According to AM05, beta1-trinickel silicide (under 3 GPa pressure) (remark: doubtful) has an electronic density of states near the Fermi level (within about 0.2 eV) of 0.444 states/eV per atom. At the r2SCAN meta-GGA level, NaCl-type yttrium monoselenide shows an electronic density of states near the Fermi level (within about 0.2 eV) of 0.495 states/eV per atom, a mean magnitude of the group velocity on the Fermi surface of 8.569 10⁵ m/s, a Hill-averaged shear modulus G<sub>H</sub> of 35.30 GPa, a Young's modulus (Voigt–Reuss–Hill average) of 92.95 GPa, a second-order elastic constant C<sub>11</sub> of 205.9 GPa and a second-order elastic constant C<sub>12</sub> of 23.81 GPa. At the DFT (PBEsol) level, YTiSn (P4/nmm) (on the lattice of YTiGe) shows an electronic density of states near the Fermi level (within about 0.2 eV) of 1.083 states/eV per atom, a directionally averaged bare plasma frequency of 3.007 eV, a basal-plane Drude plasma energy ħω_p of 3.457 eV, a Drude ħω_p (c-axis component) of 1.795 eV, a ⟨ρλ⟩ (orientational average) of 14.98 10⁻¹⁶ Ω m² and a basal-plane ρλ of 11.35 10⁻¹⁶ Ω m². At the DFT-LDA level, NbZr<sub>3</sub>N<sub>4</sub> (#221) shows an electronic density of states near the Fermi level (within about 0.2 eV) of 0.397 states/eV per atom. According to DFT (PBEsol), rock-salt LaP (Fm-3m) (-0.75% uniaxial strain along [001]) has an electronic density of states near the Fermi level (within about 0.2 eV) of 0.114 states/eV per atom, an energy difference ΔE with respect to the unstrained lattice of 0.840 meV/atom and a uniaxial stress (+ tensile, − compressive) of -1.343 GPa. According to DFT (PBE), CuPt<sub>3</sub> (#187) (cell parameters taken from Ru<sub>3</sub>Cu) has an electronic density of states near the Fermi level (within about 0.2 eV) of 1.210 states/eV per atom and a mean magnitude of the group velocity on the Fermi surface of 3.809 10⁵ m/s. At the DFT (PBE) level, Pt2Si (I4/mmm) shows an electronic density of states near the Fermi level (within about 0.2 eV) of 0.254 states/eV per atom and a mean magnitude of the group velocity on the Fermi surface of 10.45 10⁵ m/s. At the DFT-LDA level, SnSi<sub>7</sub> (#156) shows an electronic density of states near the Fermi level (within about 0.2 eV) of 0.105 states/eV per atom.